First-principles data

## NbF5 adsorbate on Si-terminated NbSi2(10-12) bearing 9.8 H atoms nm⁻², slab cell with a surface area of 1.53 nm²
rev-vdW-DF2 results
remark: this method missed its lab check on clean surfaces; it may split as it lands
adsorption energy (negative if bound): -0.54 eV

## CH3OH on CO/Ru(10-15) at a precoverage of 8.9 CO/nm², slab cell with a surface area of 1.35 nm²
rev-vdW-DF2 results
remark: this method missed its lab check on clean surfaces; the search may have missed a lower arrangement of the layer
adsorption energy (negative if bound): -0.96 eV
change in adsorption energy from the clean surface (positive if weaker): 0.06 eV

## SiH3CH3 adsorbate on Si-terminated NiSi2(111) bearing 15.6 Ni atoms nm⁻², slab cell with a surface area of 1.15 nm²
rev-vdW-DF2 results
remark: this method missed its lab check on clean surfaces
adsorption energy (negative if bound): -1.62 eV

## MeOH adsorbed on bare tetragonal W2N(001), of the β-Mo2N type, coverage 0.68 × 10¹⁴ cm⁻², molecular state
vdW-DF2 results
remark: the same calculation in r2SCAN+rVV10 missed its lab check; the surface is metastable, as it has a lower form
adsorption energy (negative if bound): -0.99 eV

## Mo(CO)6 adsorbed on a free monolayer of h-BN, coverage 0.74 per nm², intact
RPBE-D3//r²SCAN+rVV10 results
remark: not checked against measurements
adsorption energy (negative if bound): -0.35 eV

## SiF3N(CH3)2 adsorbed on Ni/Si-terminated NiSi(010) (axes b < a < c)
rev-vdW-DF2 results
remark: this method missed its lab check
adsorption energy (negative if bound): -0.56 eV
formation energy (against CH4(g), NH3(g), SiH4(g), HF(g) and H2(g)): -3.13 eV

## Mo(CO)6 adsorbed on Mo(321) with an H precoverage of 10.8 nm⁻², slab cell with a surface area of 1.67 nm²
r²SCAN+rVV10//rev-vdW-DF2 results
remark: the same calculation in rev-vdW-DF2 missed its lab check on clean surfaces; it may split as it lands
adsorption energy (negative if bound): -4.16 eV

## HBr on clean tetragonal SrTiO3(001) with an outermost TiO2 layer, coverage 0.83 × 10¹⁴ cm⁻², molecular state
RPBE-D3//r²SCAN+rVV10 results
remark: not checked against measurements; the real surface's reconstruction is left out; at best metastable, as a reacted form is lower in r2SCAN+rVV10
adsorption energy (negative if bound): -0.27 eV

## Pt(MeCp)Me3 adsorbed on bare β-Si3N4(0001), coverage 0.67 × 10¹⁴ cm⁻², molecular state
rev-vdW-DF2//r²SCAN+rVV10 results
remark: not checked against measurements; partly dissociated, with a bond stretched by over 18%; the surface is metastable, as it has a lower form; at best metastable, as a reacted form is lower in r2SCAN+rVV10
adsorption energy (negative if bound): -2.07 eV

## WOCl4/m-ZrO2(-111) (clean surface), coverage 0.75 × 10¹⁴ cm⁻², molecular state
r²SCAN+rVV10 results
remark: not checked against measurements; partly dissociated, with a bond stretched by over 18%
adsorption energy (negative if bound): -3.13 eV

## Ti(N(CH3)2)2Cl2 adsorbed on Al-terminated Al3Ti(110) precovered with 8.6 C per nm², slab cell with a surface area of 1.4 nm²
optB88-vdW//rev-vdW-DF2 results
remark: the same calculation in rev-vdW-DF2 missed its lab check on clean surfaces; the surface itself rearranges; the layer rearranges into a lower form than its reference; it may split as it lands; the layer has a lower arrangement that the search missed; may include a further rebuilding of the surface
adsorption energy (negative if bound): -3.72 eV
change in adsorption energy from the clean surface (positive if weaker): -1.48 eV

## XeF2 adsorbed on hydroxylated bixbyite In2O3(111), with 3.4 bridging OH per nm², coverage 0.56 per nm², intact
rev-vdW-DF2//r²SCAN+rVV10 results
remark: not checked against measurements; at best metastable, as a reacted form is lower in r2SCAN+rVV10
adsorption energy (negative if bound): -0.56 eV

## SiF4 on rutile SnO2(110) with a fluorinated surface of 4.7 terminal and 4.7 bridging F per nm², coverage 0.78 × 10¹⁴ cm⁻², molecular state
RPBE-D3//r²SCAN+rVV10 results
remark: not checked against measurements; depends on the slab's thickness
adsorption energy (negative if bound): -0.20 eV

## H2 on Ru/Si-terminated CsCl-type RuSi(110) precovered with 14.4 H atoms per square nanometre, slab cell with a surface area of 0.97 nm²
r²SCAN+rVV10//rev-vdW-DF2 results
remark: the same calculation in rev-vdW-DF2 missed its lab check on clean surfaces
adsorption energy (negative if bound): -0.05 eV

## AlH3(N(CH3)3) adsorbed on Al/Co-terminated CoAl(110) precovered with 6.6 Cl per nm², slab cell with a surface area of 0.91 nm²
rev-vdW-DF2 results
remark: this method missed its lab check on clean surfaces; the layer rearranges into a higher form than its reference, and a lower one may exist
adsorption energy (negative if bound): -2.75 eV

## CO on a GaN(10-10) slab terminated by one NH2 per top Ga atom and one H per top N atom, coverage 1.01 × 10¹⁴ cm⁻², molecular state
r²SCAN+rVV10 results
remark: not checked against measurements; at best metastable, as a reacted form is lower in r2SCAN+rVV10
adsorption energy (negative if bound): -0.20 eV

## ZrCl4 on pristine cubic (zinc-blende) ZnS(110), coverage 0.82 × 10¹⁴ cm⁻², molecular state
rev-vdW-DF2//r²SCAN+rVV10 results
remark: the same calculation in r2SCAN+rVV10 missed its lab check
adsorption energy (negative if bound): -1.09 eV

## CO on 1 ML H-capped Ge(111) (one H atop each top Ge), coverage 0.80 × 10¹⁴ cm⁻², molecular state
ωB97M-V//r²SCAN+rVV10 results
remark: not checked against measurements
adsorption energy (negative if bound): -0.09 eV

## Cu(hfac)(vtms) adsorbed on Al-terminated θ-CuAl2(001) precovered with 13.7 H per nm², 1.83 nm² cell, hfac: hexafluoroacetylacetonate, vtms: vinyltrimethylsilane, SiC5H12
RPBE//rev-vdW-DF2 results
remark: the same calculation in rev-vdW-DF2 missed its lab check on clean surfaces; the surface itself rearranges; the layer rearranges into a higher form than its reference, and a lower one may exist; it may split as it lands; may include a further rebuilding of the surface
adsorption energy (negative if bound): -0.10 eV

## Ni(CH2CHCH2)2 adsorbed on the (110) face of NiAl terminated by both aluminum and nickel and already bearing 22.4 nickel adatoms per square nanometer, slab cell with a surface area of 0.94 nm²
RPBE//rev-vdW-DF2 results
remark: the same calculation in rev-vdW-DF2 missed its lab check on clean surfaces; the surface itself rearranges; the layer rearranges into a higher form than its reference, and a lower one may exist; an adsorbed state may be short-lived
adsorption energy (negative if bound): -2.18 eV

## N2 on hydroxylated β-Ga2O3(010) carrying 5.8 on-top and 5.8 bridging OH groups per square nanometre, coverage 0.73 × 10¹⁴ cm⁻², molecular state
rev-vdW-DF2//r²SCAN+rVV10 results
remark: not checked against measurements
adsorption energy (negative if bound): -0.15 eV

## SiH3N(CH3)2 adsorbed on the (100) face of CoSi terminated by both cobalt and silicon and already bearing 13.7 silicon adatoms per square nanometer, slab cell with a surface area of 1.17 nm²
RPBE//rev-vdW-DF2 results
remark: the same calculation in rev-vdW-DF2 missed its lab check on clean surfaces
adsorption energy (negative if bound): -0.04 eV

## CH3OH adsorbed on Ir(211) precovered with 1.8 CH2CHCH2 per nm², 1.09 nm² cell
optB88-vdW//rev-vdW-DF2 results
remark: the same calculation in rev-vdW-DF2 missed its lab check on clean surfaces
adsorption energy (negative if bound): -0.79 eV
change in adsorption energy from the clean surface (positive if weaker): 0.15 eV

## HCl/IrSi(011) (b < a < c setting, Si-terminated) with 12.7 F/nm² preadsorbed, slab cell with a surface area of 1.57 nm²
RPBE//rev-vdW-DF2 results
remark: the same calculation in rev-vdW-DF2 missed its lab check on clean surfaces; the surface itself rearranges; the layer rearranges into a lower form than its reference; the layer has a lower arrangement that the search missed; the search may have missed a lower arrangement of the layer; may include a further rebuilding of the surface; the layer is metastable
adsorption energy (negative if bound): 0.02 eV
change in adsorption energy from the clean surface (positive if weaker): 0.02 eV

## adsorbed PtF3 on Pt(111)
RPBE//rev-vdW-DF2 results
remark: the same calculation in rev-vdW-DF2 missed its lab check
adsorption energy (negative if bound): -2.32 eV
formation energy (against Pt(s), HF(g) and H2(g)): 2.82 eV

## WCl5 on 1 ML CH3-capped Si(111) (one CH3 atop each top Si), coverage 0.87 × 10¹⁴ cm⁻², molecular state
RPBE-D3//r²SCAN+rVV10 results
remark: not checked against measurements; the gap nearly closes, so it's sensitive to the cell and method
adsorption energy (negative if bound): -0.60 eV

## CH3 adsorbate on Al-terminated RuAl(100) bearing 5.6 Cl atoms nm⁻², slab cell with a surface area of 1.07 nm²
RPBE//rev-vdW-DF2 results
remark: the same calculation in rev-vdW-DF2 missed its lab check on clean surfaces; the search may have missed a lower arrangement of the layer
adsorption energy (negative if bound): -1.59 eV
change in adsorption energy from the clean surface (positive if weaker): 0.45 eV

## RhF6 on NH/Rh(111) at a precoverage of 6.0 NH/nm², slab cell with a surface area of 1.01 nm²
optB88-vdW//rev-vdW-DF2 results
remark: the same calculation in rev-vdW-DF2 missed its lab check on clean surfaces; the layer rearranges into a higher form than its reference, and a lower one may exist
adsorption energy (negative if bound): -5.07 eV
change in adsorption energy from the clean surface (positive if weaker): -0.77 eV

## CH3CH(CH3)NH2 on the mixed cobalt/silicon-terminated CoSi2 (110) surface
optB88-vdW//rev-vdW-DF2 results
remark: the same calculation in rev-vdW-DF2 missed its lab check
adsorption energy (negative if bound): -1.35 eV
formation energy (against CH4(g), NH3(g) and H2(g)): 0.73 eV

## ZrCl4 on (2×2)-reconstructed InP(100) with one H per surface P dimer, coverage 0.72 × 10¹⁴ cm⁻², molecular state
HSE06-D3//r²SCAN+rVV10 results
remark: not checked against measurements
adsorption energy (negative if bound): -1.58 eV

## Hf(NEtMe)4 adsorbed on bare bixbyite Y2O3(111), coverage 0.52 × 10¹⁴ cm⁻², molecular state
r²SCAN+rVV10 results
remark: not checked against measurements
adsorption energy (negative if bound): -3.28 eV

## CO on (2×2)-reconstructed GaAs(100) with one H per surface As dimer, coverage 0.78 × 10¹⁴ cm⁻², molecular state
rev-vdW-DF2//r²SCAN+rVV10 results
remark: not checked against measurements
adsorption energy (negative if bound): -0.17 eV